DFT results

1. Hf2TiN2 [#166]: HSE06, intrinsic part, bands filled at 300 K HSE06 SHC -720 ħ/e S/cm, σ_SH (HSE06, spin ∥ spin current) 122 ħ/e S/cm
2. HfNbP [Pnma]: HSE06, intrinsic part, bands filled at 300 K HSE06 SHC -941 ħ/e S/cm, σ_SH (HSE06, spin ∥ spin current) 195 ħ/e S/cm
3. Ca2Cu3 [#64]: HSE06, intrinsic part, bands filled at 300 K HSE06 SHC 104 ħ/e S/cm, σ_SH (HSE06, spin ∥ spin current) 78 ħ/e S/cm
4. BiTeS [#12]: HSE06, intrinsic part, bands filled at 300 K HSE06 SHC -4 ħ/e S/cm, σ_SH (HSE06, spin ∥ spin current) 14 ħ/e S/cm
5. pyrite-type PdN2: HSE06, intrinsic part, bands filled at 300 K HSE06 SHC 5 ħ/e S/cm, σ_SH (HSE06, spin ∥ spin current) 0 ħ/e S/cm
6. CsPt2Te3 [R-3m]: HSE06, intrinsic part, bands filled at 300 K HSE06 SHC -4 ħ/e S/cm, σ_SH (HSE06, spin ∥ spin current) 4 ħ/e S/cm
7. pyrite-type PtBi2 [#205]: HSE06, intrinsic part, bands filled at 300 K HSE06 SHC 616 ħ/e S/cm, σ_SH (HSE06, spin ∥ spin current) 91 ħ/e S/cm